compound, symmetry, system, method, remark, formation enthalpy [eV]
BaTiNiP2, I-4m2, "neutral point defect Ni_P, relative to the pure elements, supercell of 25 atoms", MACE-MPA-0 (machine-learned potential), -, 2.63
TaNb4C5, R-3m, "neutral Nb vacancy (site 2 of 2), 40-atom cell, from the pure elements", r2SCAN+SOC, -, 4.68
ScPdAuAg, I-4m2, "neutral H interstitial, 32-atom cell, from the pure elements", HSE06, doubtful: it includes the strain energy of another functional's geometry, 0.09
Hg3ZnSe4, I-42m, "neutral point defect v_Hg (site 2 of 2), relative to the pure elements, supercell of 32 atoms", r2SCAN, -, 2.20
In2Ga2P3As, Fmm2, "neutral point defect v_As, relative to the pure elements, supercell of 32 atoms", r2SCAN, -, 2.87
Ti4IrRh, P4/mmm, "neutral point defect v_Ti (next to 1 Ir, 4 Rh and 9 Ti), relative to the pure elements, supercell of 24 atoms", LDA, doubtful: it includes the strain energy of another functional's geometry, 3.68
TaMo2CN2, P-6m2, "neutral Mo vacancy, 24-atom cell, from the pure elements", r2SCAN, -, 3.35
Mg2Ta2Ir3, R-3m, "neutral point defect v_Ir (11-fold site), relative to the pure elements, supercell of 28 atoms", SevenNet-0 (machine-learned potential), -, 2.84
InGa3S4, R3m, "neutral point defect S_i, relative to the pure elements, supercell of 32 atoms", LDA, doubtful: it includes the strain energy of another functional's geometry, 1.44
MgSc2Br6, C2/m, "neutral point defect Sc_i, relative to the pure elements, supercell of 27 atoms", r2SCAN-L, doubtful: it includes the strain energy of another functional's geometry, 1.73
LaY2Pd9, P4/mmm, "neutral Pd interstitial, 24-atom cell, from the pure elements", HSE06, doubtful: it includes the strain energy of another functional's geometry, 1.83
HfTiS2Se2, Pm, "neutral point defect Se_S (next to 2 Hf and 1 Ti), relative to the pure elements, supercell of 24 atoms", optB88-vdW, doubtful: it includes the strain energy of another functional's geometry, 0.65